Calculated properties

With DFT (PBEsol), we obtain for rutile tin dioxide (remark: without LO-TO splitting) a highest phonon wavenumber at q = 0 (without LO–TO splitting) of 733 1/cm. Experimentally, SnO2 (P42/mnm) has a highest zone-centre phonon of 776 cm⁻¹ (rutile, B2g Raman).

Calculations on trigonal ordered In<sub>0.75</sub>Ga<sub>0.25</sub>Te<sub>0.5</sub>S<sub>0.5</sub> [P3m1, #156] (under biaxial strain of +1.5% in the (0001) plane) with PBE0@PBE yield a calculated energy gap of 1.3 eV.

Calculations on trigonal Cd<sub>2</sub>PI [P3m1, #156] with DFT (r2SCAN) yield a calculated energy gap of 0.4 eV.

Calculations on tetragonal tin disulfide [P4<sub>2</sub>/mnm, #136] with DFT (PBEsol) yield a frequency of the lowest Γ-point optical mode (negative values denote imaginary frequencies) of -78.14 1/cm.

With PET-OMat-S (machine-learned potential), we obtain for tetragonal LaCu<sub>2</sub>Si<sub>2</sub> [I4/mmm, #139] a cell volume per atom of 17 Å3/atom.

Calculations on SbVSe4 [P-6m2] (+1% uniaxial strain along [11-20], other dimensions held) with DFT-LDA yield a DOS near E<sub>F</sub> (about ±0.2 eV) of 0.514 states/eV per atom, an electron spin polarization in an energy window around E<sub>F</sub> of -30.00 % and a maximum spin magnetic moment on a single atom of 0.994 Bohr magnetons.

Calculations on trigonal ordered MgS<sub>0.5</sub>Se<sub>0.5</sub> [P3m1, #156] with WC yield a cell volume per atom of 25 Å3/atom.

With DFT (PBEsol), we obtain for a 2D sheet of ordered MnSe<sub>0.5</sub>Te<sub>0.5</sub> (remark: not the ground state) a magnetization M of 1.1 μB per atom.

Calculations on GeSi3 [Pmn21] (-1.5% biaxial strain in the (010) plane) with GW (G₀W₀@PBE) yield a calculated energy gap of 0.8 eV.

Calculations on cristobalite-type BPO4 [I-4] (-3% biaxial strain in the (001) plane) with GW (G₀W₀@LDA) yield a calculated energy gap of 10.4 eV.

With DFT (PBEsol), we obtain for rock-salt InAs [Fm-3m] a DOS near E<sub>F</sub> (about ±0.2 eV) of 0.576 states/eV per atom and an average v<sub>F</sub> of 8.330 10⁵ m/s.

With DFT (PBE), we obtain for orthorhombic AuAg<sub>3</sub> [Cmmm, #65] (strained +2.4% in shear between [010] and [100]) a DOS near E<sub>F</sub> (about ±0.2 eV) of 0.292 states/eV per atom, an elastic strain energy of 1.021 meV per atom and a shear stress of 0.884 GPa.

Calculations on monoclinic MgInS<sub>2</sub>I [P2/m, #10] with HSE06@PBE yield a calculated energy gap of 1.8 eV.

Calculations on trigonal ordered Mg<sub>0.5</sub>Zn<sub>0.5</sub>O [P3m1, #156] (-1.5% [0001] uniaxial strain) with WC yield a calculated energy gap of 1.7 eV. Measurements on Mg0.5Zn0.5O (alloy) find a band gap of 4.5 eV (film, metastable solid solution).

Calculations on monoclinic RhBi<sub>2</sub> (under biaxial strain of -3% in the (001) plane) with SevenNet-0 (machine-learned potential) yield an elastic strain energy of 14.64 meV per atom and an average of the two in-plane principal stresses (tension taken as positive) of -2.904 GPa.

Calculations on NbVN2 [P-6m2] with DFT (PBEsol) yield a calculated energy gap of 0.0 eV.